Calculated properties

Calculations on the (110) surface of Pb5SnS6 [P2/m] (7.2 Å film) with r2SCAN meta-GGA yield a surface formation energy of 0.31 J/m2.
With PBEsol+DMFT, we obtain for gadolinium nickelate [R-3c, #167] a maximum dynamically screened moment of a d shell in the paramagnetic state of 0.569 μ_B and a largest instantaneous d-shell moment m_inst of 1.349 μ_B.